amorphous HfO2 with 6.7 F per nm², C atom (bonded to H, 2 C and Ru, and to Hf of the surface) of intact adsorbed Ru(EtCp)2, coverage 0.84 per nm²
functional: r2SCAN on r2SCAN+rVV10 geometries
remark: one small patch, and a learned potential made the glass; the surface is metastable, as it has a lower form
ground-state q_Bader(C): -0.26 e
Q_Bader of C (final state, incl. core-hole charge): -1.25 e
adsorbate Bader electron gain in the core-hole state (overstates charge transfer): 0.09